DFT results

bare Ru(0001), O atom (in O2Ru; bonded to Ru, and to Ru of the surface) of reacted RuO4 (split into O2Ru (on Ru) and 2 × O (on Ru)), coverage 0.99 per nm² | r2SCAN ΔSCF on r2SCAN+rVV10 geometries (remark: not checked against measurements; other products may be lower) | O 1s core-electron binding energy shift (ΔCEBE) relative to O bound to Ru in an isolated RuO4 molecule once the adsorbate-free substrate's work function is added -4.65 eV | initial-state contribution to the oxygen 1s chemical shift from oxygen bonded to ruthenium in RuO4 vapour, corrected by adding the adsorbate-free substrate's work function -1.28 eV | O 1s BE shift due to final-state effects, referenced to O bound to Ru in RuO4 vapor (WF of the adsorbate-free surface added to the BE) -3.37 eV
gaseous MoO2Cl2(SMe2), name: dichloro(dimethyl sulfide)dioxomolybdenum | ωB97X-D3(BJ) | ZPVE 2.409 eV
individual In atom on an uncovered InAs(110) substrate | r2SCAN+rVV10 (remark: this method missed its lab check on barriers) | Ea for hopping along the fast-diffusion direction 0.188 eV | second-lowest directional hopping barrier for surface diffusion 0.534 eV
RhAl (space group No. 221), O bound to the Rh vacancy, O next to 4 Al and 1 Rh, including the vacancy's formation, O taken from H2O with release of H2, removed Rh referred to the pure element | DFT (r2SCAN) (remark: not checked against measurements) | E_sol (no ZPE) 2.38 eV | dissolution energy including zero-point vibrational energy 2.14 eV
amorphous 1:3:6 indium-gallium-zinc oxide, O vacancy (charge +1; the missing O was bonded to 1 Ga and 3 Zn; nearest metals Zn at 1.7 Å, Zn at 1.7 Å, Zn at 2.5 Å, Ga at 2.8 Å and Zn at 3.1 Å) | LAK on r2SCAN geometries (remark: not checked against measurements; a learned potential made the glass; this form is never the stable one in HSE06) | standard deviation of the full EPR spectrum due to In, Ga and H hyperfine splittings 4.1 mT | root-mean-square width of the entire electron spin resonance spectrum arising from indium, gallium and hydrogen hyperfine interactions (neglecting the nucleus that broadens it most) 3.6 mT | participation ratio (PR) of the spin density as a fraction of a roughly 150-atom cell 0.052
the gas-phase dissociative ionization e⁻ + GeEt → Ge⁺ + C2H5 + 2 e⁻ | B2GP-PLYP-D3(BJ)//ωB97X-D3(BJ) (remark: not checked against measurements) | thermochemical onset at 0 K 10.14 eV
c-In2O3, Fe_In, on the In site with 6 O neighbours at a mean 2.18 Å, net spin 3 μB at charge +2 and 4 μB at charge +1, in a metastable form at charge +1 | HISS | total mass-weighted distortion ΔQ (+2/+1) 2.45 amu^½ Å | largest single-atom relaxation between charge states +2 and +1 0.26 angstrom
diamond cubic Si (space group No. 227), Al_Si-B_Si, charge -1, spin 1/2, about C3v symmetry, nucleus: B with 3 Si at 2.04 Å and 1 Al at 2.28 Å, part of the defect and with the most spin | r2SCAN on HSE06 geometries (remark: probably depends on the cell's size; in a test radical the isotropic part was over 25% off the all-electron value) | a_iso(¹¹B) 28.0 MHz | A_dip(¹¹B) (A∥ = A_iso + 2A_dip) 12.5 MHz
chlorine-passivated germanium (110) surface, reaction SiCl2(g) + Cl* → SiCl3* (insertion in a surface bond) at a surface Ge atom, 1.36 nm² cell | ωB97M-V//r2SCAN+rVV10 with a CCSD(T) cluster correction (remark: not checked against measurements; includes the strain of a crowded layer) | adsorption energy before reaction, E(adsorbed) − E(separated) -0.39 eV | overall reaction energy, from the separated reactants to the product -1.67 eV
β-Si3N4(10-10) (clean surface), etch step HCl(g) → Cl (on 1 Si) + H (on 1 N) (HCl splitting its H-Cl bond, starting over Si and N), 1.32 nm² cell | r2SCAN+rVV10 | calculated energy gap Eg of the thin slab with its surface states prior to the reaction 1.86 eV | calculated band gap of the thin slab at the transition state, including surface states 1.91 eV | calculated energy gap Eg of the thin slab with its surface states after reaction, before product desorption 1.93 eV
gas-phase reaction Al(CH3CH(CH2)CH3)2I → Al(CH3CH(CH2)CH3)(CH3)I + CH3CHCH2 | optB88-vdW//PBE0-D3(BJ) (remark: the same calculation in ωB97M-V missed its lab check on main-group barriers) | ΔH‡ at 298 K for one step 128.8 kJ/mol
gas-phase SiH2Cl2 activation by Mo(CO)5 through oxidative addition to yield Mo(SiH2Cl)Cl(CO)5 | ωB97X-D3(BJ) | Hirshfeld charge of the molybdenum atom in the product 0.24 e